crystal; symmetry; theory; result
tin vanadium sulfide SnV4S8; F-43m, cubic; DFT-r2SCAN; "mean Bader charge (Sn) 1.58 e; mean Bader charge (V) 1.50 e; mean Bader charge (S) -0.95 e"
DyScSb; P4/nmm; r²SCAN+rVV10; "mean Bader charge (Dy) 1.14 e; mean Bader charge (Sc) 1.00 e; mean Bader charge (Sb) -2.13 e"
intermetallic WRhIr2; Ama2, orthorhombic; DFT-r2SCAN; "mean Bader charge (W) 1.28 e; mean Bader charge (Rh) -0.25 e; mean Bader charge (Ir) -0.51 e"
intermetallic Mg8RhAg2; C2/m, monoclinic; DFT-r2SCAN; "mean Bader charge (Mg) 1.41 e; mean Bader charge (Rh) -5.07 e; mean Bader charge (Ag) -3.11 e"
intermetallic PdPt14Cu; Amm2, orthorhombic; DFT-r2SCAN; "mean Bader charge (Pd) 0.12 e; mean Bader charge (Pt) -0.04 e; mean Bader charge (Cu) 0.47 e"
intermetallic Mn2Pt5In; Pbam, orthorhombic; DFT-r2SCAN; "mean Bader charge (Mn) 1.07 e; mean Bader charge (Pt) -0.60 e; mean Bader charge (In) 0.86 e"
intermetallic Ni2RhIr; Pmm2, orthorhombic; DFT-r2SCAN; "mean Bader charge (Ni) 0.18 e; mean Bader charge (Rh) -0.08 e; mean Bader charge (Ir) -0.29 e"
intermetallic PdPtIn; C2/m, monoclinic; DFT-r2SCAN; "mean Bader charge (Pd) -0.28 e; mean Bader charge (Pt) -0.62 e; mean Bader charge (In) 0.89 e"
Cd2Rb2Se2S; C2/m, monoclinic; r²SCAN+rVV10; "mean Bader charge (Rb) 0.81 e; mean Bader charge (Cd) 0.79 e; mean Bader charge (Se) -1.01 e; mean Bader charge (S) -1.18 e"
MgV4O8; C2; r²SCAN+U; "mean Bader charge (Mg) 1.76 e; mean Bader charge (V) 2.05 e; mean Bader charge (O) -1.25 e"
IrRuBa3LiO9; P6_3mc, hexagonal; DFT-r2SCAN; "mean Bader charge (Li) 0.91 e; mean Bader charge (Ba) 1.63 e; mean Bader charge (Ru) 2.00 e; mean Bader charge (Ir) 2.12 e; mean Bader charge (O) -1.10 e"
intermetallic La5Ag4; C2/m, monoclinic; DFT-r2SCAN; "mean Bader charge (La) 1.04 e; mean Bader charge (Ag) -1.31 e"
iron gallium carbide Fe3GaC; R-3m, rhombohedral; DFT-r2SCAN; "mean Bader charge (Fe) 0.50 e; mean Bader charge (Ga) -0.04 e; mean Bader charge (C) -1.45 e"
rubidium lithium neptunium telluride RbLiNpTe3; Cmcm, orthorhombic; r²SCAN+rVV10; "mean Bader charge (Rb) 0.80 e; mean Bader charge (Li) 0.86 e; mean Bader charge (Np) 1.72 e; mean Bader charge (Te) -1.13 e"
zirconium tin sulfide Zr3SnS; Pnma, orthorhombic; DFT-r2SCAN; "mean Bader charge (Zr) 1.14 e; mean Bader charge (Sn) -1.69 e; mean Bader charge (S) -1.74 e"
Ga2ZnTeSe3; P1, triclinic; r²SCAN+rVV10; "mean Bader charge (Zn) 0.75 e; mean Bader charge (Ga) 0.97 e; mean Bader charge (Te) -0.46 e; mean Bader charge (Se) -0.75 e"